Computed values

NiBe<sub>4</sub>Zn in F-43m was studied in phonons alone in PBEsol, at 300 K, where its electronic mean free path ℓ at T = 300 K equals 17.9 nm.
Within phonons alone in PBEsol, at 300 K, Ru<sub>4</sub>RhPdAg<sub>6</sub>Zn<sub>3</sub>Ge<sub>2</sub>Si in P4mm is found to have an electronic mean free path ℓ at T = 300 K of 16.5 nm.
RhO<sub>2</sub> in P4<sub>2</sub>/mnm was studied in phonons alone in PBEsol, at 300 K, where its electronic mean free path ℓ at T = 300 K equals 11.8 nm.
HfTaN in P4/nmm was studied in the Boltzmann equation for a metal (on r²SCAN's electron-phonon coupling, with PBEsol's spin-orbit correction), where its electronic mean free path ℓ at T = 300 K equals 5.1 nm, its electron-phonon resistivity ρ<sub>e</sub>-ph at T = 300 K equals 29.37 uOhm cm, its electrical resistivity of a square nanowire 8 nm wide at 300 K (r2SCAN, with any SOC correction) equals 44.1 uOhm cm, its Drude momentum relaxation time of electrons at 300 K in r2SCAN, with any spin-orbit coupling correction included equals 7.2 fs, its resistivity anisotropy ρ<sub>max</sub>/ρ<sub>min</sub> (r2SCAN, with any spin-orbit correction) equals 1.27 and its electrical resistivity due to phonon scattering at 300 K in the direction of highest conductivity (r²SCAN plus any spin-orbit coupling correction) equals 27.28 uOhm cm.
Within phonons alone in PBEsol, at 300 K, Sc<sub>3</sub>Ti<sub>4</sub>Ge<sub>2</sub>N<sub>10</sub> in P-3m1 is found to have an electronic mean free path ℓ at T = 300 K of 5.4 nm.
Within phonons alone in r²SCAN, at 300 K, ErNiZnSi2 in I-4m2 is found to have an electronic mean free path ℓ at T = 300 K of 17.3 nm.
Within phonons alone in PBEsol, at 300 K, Ni<sub>9</sub>In<sub>7</sub>Ga<sub>2</sub> in P6/mmm is found to have an electronic mean free path ℓ at T = 300 K of 18.1 nm.
Ta2WMo3 in P-3m1 was studied in the Boltzmann equation for a metal (on r²SCAN's electron-phonon coupling, with PBEsol's spin-orbit correction), where its electronic mean free path ℓ at T = 300 K equals 19.0 nm, its resistivity due to phonon scattering at 300 K, calculated with the r2SCAN functional and any correction for spin-orbit interaction equals 4.76 uOhm cm, its electrical resistivity of a square nanowire 8 nm wide at 300 K (r2SCAN, with any SOC correction) equals 13.6 uOhm cm, its Drude momentum relaxation time of electrons at 300 K in r2SCAN, with any spin-orbit coupling correction included equals 20.1 fs, its resistivity anisotropy ρ<sub>max</sub>/ρ<sub>min</sub> (r2SCAN, with any spin-orbit correction) equals 1.09 and its electrical resistivity due to phonon scattering at 300 K in the direction of highest conductivity (r²SCAN plus any spin-orbit coupling correction) equals 4.63 uOhm cm.
CsIn<sub>2</sub>SbAs in Pmmn was studied in phonons alone in PBEsol, at 300 K, where its electronic mean free path ℓ at T = 300 K equals 9.4 nm.
Na<sub>5</sub>Ca<sub>2</sub>N in R-3m was studied in phonons alone in PBEsol, at 300 K, where its electronic mean free path ℓ at T = 300 K equals 28.9 nm.
Within phonons alone in PBEsol, at 300 K, Ti<sub>2</sub>InC MAX phase is found to have an electronic mean free path ℓ at T = 300 K of 18.8 nm.
KHg<sub>2</sub> in Imma was studied in phonons alone in PBEsol, at 300 K, where its electronic mean free path ℓ at T = 300 K equals 4.4 nm.
Within phonons alone in PBEsol, at 300 K, CaLa<sub>2</sub>Si<sub>2</sub>S<sub>2</sub> in R-3m is found to have an electronic mean free path ℓ at T = 300 K of 9.9 nm.
ZrN in P6<sub>3</sub>/mmc was studied in phonons alone in PBEsol, at 300 K, where its electronic mean free path ℓ at T = 300 K equals 10.1 nm.
Within phonons alone in PBEsol, at 300 K, Sc<sub>3</sub>B<sub>4</sub>O in R-3m is found to have an electronic mean free path ℓ at T = 300 K of 13.3 nm.
Within the Boltzmann equation for a metal (on r²SCAN's electron-phonon coupling, with PBEsol's spin-orbit correction), Zr2Pd3Hg in P4mm is found to have an electronic mean free path ℓ at T = 300 K of 8.7 nm, a resistivity due to phonon scattering at 300 K, calculated with the r2SCAN functional and any correction for spin-orbit interaction of 25.56 uOhm cm, an electrical resistivity of a square nanowire 8 nm wide at 300 K (r2SCAN, with any SOC correction) of 37.5 uOhm cm, a Drude momentum relaxation time of electrons at 300 K in r2SCAN, with any spin-orbit coupling correction included of 15.1 fs, a resistivity anisotropy ρ<sub>max</sub>/ρ<sub>min</sub> (r2SCAN, with any spin-orbit correction) of 1.56 and an electrical resistivity due to phonon scattering at 300 K in the direction of highest conductivity (r²SCAN plus any spin-orbit coupling correction) of 22.51 uOhm cm.
HfTaC<sub>2</sub> in R-3m was studied in phonons alone in PBEsol, at 300 K, where its electronic mean free path ℓ at T = 300 K equals 7.3 nm.
Mg<sub>10</sub>N in P-3m1 was studied in phonons alone in PBEsol, at 300 K, where its electronic mean free path ℓ at T = 300 K equals 17.1 nm.
Within phonons alone in PBEsol, at 300 K, HoRu3B2 in P6/mmm is found to have an electronic mean free path ℓ at T = 300 K of 3.5 nm.
Within phonons alone in PBEsol, at 300 K, LiPdGa in P-3m1 is found to have an electronic mean free path ℓ at T = 300 K of 12.0 nm.
Within phonons alone in PBEsol, at 300 K, Sc<sub>5</sub>Si<sub>2</sub>S<sub>3</sub> in C2/m is found to have an electronic mean free path ℓ at T = 300 K of 13.2 nm.
AlB2-type TiB<sub>2</sub> was studied in phonons alone in PBEsol, at 300 K, where its electronic mean free path ℓ at T = 300 K equals 41.3 nm.
Within phonons alone in PBEsol, at 300 K, Sc<sub>2</sub>AsS in R-3m is found to have an electronic mean free path ℓ at T = 300 K of 7.9 nm.
Nb2V3Si in P63/mmc was studied in phonons alone in r²SCAN, at 300 K, where its electronic mean free path ℓ at T = 300 K equals 2.4 nm.
Within phonons alone in PBEsol, at 300 K, Zr<sub>2</sub>CBr<sub>2</sub> in P-3m1 is found to have an electronic mean free path ℓ at T = 300 K of 16.3 nm.
Within phonons alone in PBEsol, at 300 K, Zr3NbN4 in Pm-3m is found to have an electronic mean free path ℓ at T = 300 K of 3.4 nm.
Ti<sub>3</sub>AlO in Cmcm was studied in phonons alone in r²SCAN, at 300 K, where its electronic mean free path ℓ at T = 300 K equals 3.8 nm and its electron-phonon resistivity ρ<sub>e</sub>-ph at T = 300 K equals 48.96 uOhm cm.
Within phonons alone in PBEsol, at 300 K, Zr<sub>2</sub>BeBN in R3m is found to have an electronic mean free path ℓ at T = 300 K of 26.0 nm.
Within phonons alone in PBEsol, at 300 K, rock-salt HfC in Fm-3m is found to have an electronic mean free path ℓ at T = 300 K of 24.2 nm.
Within phonons alone in PBEsol, at 300 K, Mg<sub>3</sub>B<sub>4</sub>O in R-3m is found to have an electronic mean free path ℓ at T = 300 K of 12.5 nm.
cubic perovskite CaNiH<sub>3</sub> was studied in phonons alone in PBEsol, at 300 K, where its electronic mean free path ℓ at T = 300 K equals 57.5 nm.
Within phonons alone in PBEsol, at 300 K, Mg2Ni9Ga8 in R-3m is found to have an electronic mean free path ℓ at T = 300 K of 14.8 nm.